Benchmark for TiGa2 (I41/amd)

Lattice constant a. Calculations give 3.905 Å with r²SCAN. Measurements give 3.929 Å (HfGa2 type).